Li3Eu2NbN4 (space group C2/c)
functional: r2SCAN meta-GGA
formation energy: -1.03 eV/atom